crystal & symmetry & method & avg. Bader vol. (Zr) [Å3] & avg. Bader vol. (Pd) [Å3] & avg. Bader vol. (Cu) [Å3] & avg. Bader vol. (Al) [Å3] \\
\hline
ZrPdCuAl & P63mc & r²SCAN & 14.2 & 23.8 & 17.3 & 9.7 \\